Calculated properties

At the LDA level, In2BP3 (space group I-4m2) (remark: doubtful: it includes the strain energy of another functional's geometry) shows an enthalpy of formation of 0.05 eV per atom. According to HSE06, Sc2RuIr (space group P4/mmm) (same cell size and shape as Sc2RuNi) (remark: doubtful) has a mean density of states in a window of roughly ±0.2 eV centred on E_F of 0.312 states/eV per atom. Experimentally, unstrained SnO (P4/nmm) has a band gap of 0.7 eV (indirect, approximate). At the DD-r2SCANH level, tin monoxide (space group Pmn21) (biaxial ε_∥ = -2%, (001) plane) shows a calculated band gap of 2.35 eV. According to PET-OMat-S+D3(BJ) (machine-learned potential), B7N5P2 (space group I-4m2) (external pressure of 20 GPa) has a κ_l,avg (300 K) of 224.5 W/m·K, an in-plane (⊥ c) lattice thermal conductivity at 300 K of 279.3 W/m·K and a directionally averaged lattice thermal conductivity at 300 K without isotope scattering of 261.8 W/m·K.